1. freestanding ZrO2 membrane with (101) faces and 8 cation layers, derived from the polar oIII polymorph (Pca2_1), polar axis c, with 1 × (O²⁻ added on the positive face and O²⁻ taken off on the negative face) per 37 Å² cell: r2SCAN+rVV10 (remark: not checked against measurements) relaxation of the metal-layer spacing d_1,2 compared with the bulk crystal (first layer on the positive side of the polarization) -9.3 %, relaxation of the metal-layer spacing d_2,3 compared with the bulk crystal (first layer on the positive side of the polarization) 0.6 %, relaxation of the metal-layer spacing d_3,4 compared with the bulk crystal (first layer on the positive side of the polarization) -3.2 %, relaxation of the metal-layer spacing d_4,5 compared with the bulk crystal (first layer on the positive side of the polarization) -0.2 %, relaxation of the metal-layer spacing d_5,6 compared with the bulk crystal (first layer on the positive side of the polarization) -1.6 %, relaxation of the metal-layer spacing d_6,7 compared with the bulk crystal (first layer on the positive side of the polarization) 1.7 %
2. one Ne atom on free-standing pristine graphene: transition-state theory on RPBE-D3(0) on r2SCAN+rVV10 geometries (remark: not checked against measurements; bonds of the sheet break open; rough, by a factor of ten or more; no tunnelling) log10 of the through-sheet barrier-crossing rate (s⁻¹ per pore, from the gas phase at 1 bar, 25 °C) -249.3, log10 of the through-sheet barrier-crossing rate (s⁻¹ per pore, from the gas phase at 1 bar, 400 °C) -107.1